Within DFT-r2SCAN, monoclinic Pd5 Sn1 in C2/m (+1.5% equibiaxial strain in (010)) is found to have a longest Pd bond length in the first coordination shell of 2.855 Å and an out-of-plane strain ε_⊥ for the (010) orientation of -2.152 %. Within DFT-r2SCAN, IrPdO4 in Cmmm is found to have a longest Pd bond length in the first coordination shell of 2.036 Å. monoclinic Cu2 Pd1 in C2/m (pressurized to 4 GPa) was studied in DFT-r2SCAN, where its longest Pd bond length in the first coordination shell equals 2.742 Å and its dilatation ΔV/V equals -2.203 %. orthorhombic Au2 Cu1 Pd6 Zn3 in Cmmm was studied in DFT-r2SCAN, where its longest Pd bond length in the first coordination shell equals 3.142 Å.